First-principles data

* Na<sub>4</sub>AgAu in #97: DFT-r2SCAN bulk modulus 23 GPa
* AgGaAl<sub>2</sub> in #166: r²SCAN+rVV10 shear modulus 32 GPa, Young's modulus 86 GPa